Simulation summary

Task: estimate the HSE06 (relaxed in HSE06) result for (O2)_i in a-In2O3 (at a site beside a void where it rests at charge 0 as a triplet O2 molecule, with O bonded to In at 2.62 Å, In at 2.64 Å, and O bonded to no metal, Fermi level at the conduction band minimum, against O2 gas) (remark: a learned potential made the glass; not checked against measurements, and a related check on crystals missed; without dispersion; one site in one model).
Answer: formation energy (charge 0) 1.39 eV, formation energy (charge -1) 0.94 eV and formation energy (charge -2) 0.91 eV

Q: What does optB88-vdW//rev-vdW-DF2 give for c-[C(CH(CH3)2)CH2CH2CH(CH3)CHCH] adsorbed on Ru(10-15) (remark: the same calculation in rev-vdW-DF2 missed its lab check)?
A: The formation energy (against CH4(g) and H2(g)) is 5.22 eV.

Task: estimate the HSE result for Cl on O's site in amorphous InGaZnO4 (cooled at 270 K/ps) (at an O site originally bonded to Ga at 1.87 Å, Zn at 2.03 Å, Zn at 2.05 Å, In at 2.26 Å, Fermi level at the conduction band minimum, against ½Cl2 and ½O2) (remark: a learned potential made the glass; not checked against measurements; one site in one model; includes a lasting rearrangement of the glass).
Answer: formation energy (charge +1) 1.76 eV

Q: What does HSE give for the chlorine-on-oxygen substitutional defect in amorphous indium-gallium-zinc oxide (In:Ga:Zn molar ratio of 1:3:2) (at an O site originally bonded to Ga at 1.84 Å, Ga at 1.85 Å, Zn at 1.99 Å, Fermi level at the conduction band minimum, against ½Cl2 and ½O2) (remark: a learned potential made the glass; not checked against measurements; one site in one model; includes a lasting rearrangement of the glass)?
A: The formation energy (charge -1) is 2.75 eV.

Task: estimate the r²SCAN+rVV10//rev-vdW-DF2 result for SiH2OH adsorbed on Mo(110) (remark: the same calculation in rev-vdW-DF2 missed its lab check; some starts fell apart, so it may be short-lived).
Answer: formation energy (against H2O(g), SiH4(g) and H2(g)) -3.18 eV

Task: estimate the r²SCAN+rVV10//rev-vdW-DF2 result for Al(C2H5)Cl/Al3Sc(111) with mixed Al/Sc termination (remark: the same calculation in rev-vdW-DF2 missed its lab check).
Answer: formation energy (against Al(s), CH4(g), HCl(g) and H2(g)) -0.95 eV

Q: What does r²SCAN+rVV10//rev-vdW-DF2 give for CH2CHCH adsorbed on Ir(111) (remark: the same calculation in rev-vdW-DF2 missed its lab check)?
A: The formation energy (against CH4(g) and H2(g)) is 2.11 eV.

Task: estimate the rev-vdW-DF2 result for Si adatom on Rh(211) precovered with 20.6 Si atoms per nm² (1.07 nm² cell) (remark: this method missed its lab check on clean surfaces; the surface itself rearranges; the layer rearranges into a lower form than its reference; an adsorbed state may be short-lived; the layer has a lower arrangement that the search missed).
Answer: formation energy (against SiH4(g) and H2(g)) 0.03 eV and change in adsorption energy from the clean surface (positive if weaker) 2.50 eV

Q: What does HISS give for hydrogen interstitial defect in a-In-Ga-O, In/Ga = 1/1 (mean over sites, Fermi level at the conduction band minimum, against ½H2) (remark: a learned potential made the glass; not checked against measurements)?
A: The formation energy (charge +1) is -0.40 eV and the formation energy (charge -1, counting only the hydride at -1) is 0.80 eV.

Task: estimate the rev-vdW-DF2 result for SiFI2 on Si-terminated C54-TiSi2(111) (remark: this method missed its lab check).
Answer: formation energy (against HF(g), SiH4(g), HI(g) and H2(g)) -3.69 eV

Q: What does r²SCAN+rVV10//rev-vdW-DF2 give for Rh(CH2CHCH2)(CH2CHCH)/RhAl(110) with mixed Al/Rh termination (remark: the same calculation in rev-vdW-DF2 missed its lab check)?
A: The formation energy (against Rh(s), CH4(g) and H2(g)) is 5.50 eV.

Q: What does RPBE//rev-vdW-DF2 give for CHNC adsorbed on Si-terminated IrSi(011) (axes b < a < c) (remark: the same calculation in rev-vdW-DF2 missed its lab check)?
A: The formation energy (against CH4(g), NH3(g) and H2(g)) is 4.56 eV.

Q: What does RPBE//rev-vdW-DF2 give for NiF adsorbed on Ni/Si-terminated NiSi(010) (axes b < a < c) (remark: the same calculation in rev-vdW-DF2 missed its lab check)?
A: The formation energy (against Ni(s), HF(g) and H2(g)) is -0.50 eV.

Task: estimate the HISS result for near-interface H interstitial in the m-HfO2(001)/a-SiO2 stack (4.7 Å into the monoclinic HfO2 from interface 1, bonded to 1 O at charge +1, bonded to 3 Hf at charge -1, Fermi level at the VBM of monoclinic HfO2, against H2 molecules) (remark: one site in one model; the H stays a proton, with its electrons on the stack's own atoms; not checked against measurements).
Answer: formation energy (charge 0) 2.82 eV

Task: estimate the DD-PBE0 result for fluorine interstitial defect in a-In-Zn-O, In/Zn = 2/1 (at a site where it rests at charge -1 as a fluoride ion, with F bonded to Zn at 2.04 Å, In at 2.21 Å, In at 2.54 Å, Fermi level at the conduction band minimum, against ½F2) (remark: a learned potential made the glass; not checked against measurements; one site in one model).
Answer: formation energy (charge -1) -2.67 eV

Task: estimate the DD-PBE0 result for oxygen interstitial defect in a-Ga-Zn-O, Ga/Zn = 1/2 (at a site where it rests at charge 0 as a peroxide ion, with O bonded to Zn at 1.92 Å, Zn at 2.08 Å, and O bonded to Ga at 1.88 Å, Zn at 2.03 Å, Fermi level at the conduction band minimum, against ½O2) (remark: a learned potential made the glass; not checked against measurements, and a related check on crystals missed; a single hole may be bound too weakly; one site in one model).
Answer: formation energy (charge -1) -0.76 eV